DFT results

Q: What does r2SCAN with half a core hole give for an O atom (neighbours Ga at 1.87 Å (which has 4 O), Ga at 1.88 Å (5 O), In at 2.22 Å (6 O), Zn at 2.37 Å (4 O)) in a-InGaZnO4 at a low density of 5.24 g/cm³ (pristine, quenched model 6, 1 eV broadening, energies calibrated against the measured ZnO peak) (remark: such values missed their lab check; a learned potential made the glass)?
A: The photon energy at which the O K-edge absorption cross section first reaches 0.25 Mb is 532.57 eV, the center of mass of the O K-edge XAS spectrum between 528 and 548 eV is 538.85 eV, the position of the 1st of 2 absorption peaks at the O K edge is 535.7 eV and the position of the 2nd of 2 oxygen K-edge absorption peaks is 538.2 eV.

Q: What does LAK with a full core hole on r2SCAN geometries give for an O atom (neighbours Zn at 1.82 Å (which has 3 O), Zn at 1.86 Å (4 O), Zn at 1.97 Å (4 O); 3.28 Å from the defect) at an O vacancy (charge 0; the missing O was bonded to 2 Ga and 2 Zn; nearest metals Ga at 1.4 Å, Ga at 1.6 Å, Zn at 2.3 Å, Zn at 2.8 Å and Zn at 2.9 Å) in amorphous gallium zinc oxide with an atomic Ga:Zn ratio of 1:1 (1 eV smearing, energy calibration from the experimental ZnO peak position) (remark: such values missed their lab check; a learned potential made the glass)?
A: The photon energy at which the O K-edge absorption cross section first reaches 0.25 Mb is 531.15 eV, the center of mass of the O K-edge XAS spectrum between 528 and 548 eV is 538.61 eV, the position of the 1st of 2 absorption peaks at the O K edge is 536.9 eV and the position of the 2nd of 2 oxygen K-edge absorption peaks is 545.1 eV.

Q: What does r2SCAN with a full core hole give for an O atom (neighbours Ga at 1.83 Å (which has 5 O), Ga at 1.84 Å (4 O), Zn at 2.11 Å (5 O)) in amorphous gallium zinc oxide with an atomic Ga:Zn ratio of 5:1 (pristine, quenched model 3, 1 eV broadening, energies calibrated against the measured ZnO peak) (remark: such values missed their lab check; a learned potential made the glass)?
A: The photon energy at which the O K-edge absorption cross section first reaches 0.25 Mb is 532.43 eV, the center of mass of the O K-edge XAS spectrum between 528 and 548 eV is 538.43 eV and the energy of the sole O K-edge XANES peak is 534.7 eV.

Q: What does LAK with a full core hole on r2SCAN geometries give for an O atom (neighbours Ga at 1.88 Å (which has 4 O), Ga at 2.08 Å (6 O), In at 2.25 Å (6 O), In at 2.40 Å (6 O)) in amorphous indium gallium oxide with an atomic In:Ga ratio of 1:5 (pristine, quenched model 2, 1 eV broadening, energies calibrated against the measured ZnO peak) (remark: such values missed their lab check; a learned potential made the glass)?
A: The photon energy at which the O K-edge absorption cross section first reaches 0.25 Mb is 532.12 eV, the center of mass of the O K-edge XAS spectrum between 528 and 548 eV is 538.36 eV, the position of the 1st of 3 absorption peaks at the O K edge is 534.0 eV, the position of the 2nd of 3 oxygen K-edge absorption peaks is 538.3 eV and the energy of the 3rd of 3 peaks in the O K-edge XAS spectrum is 540.4 eV.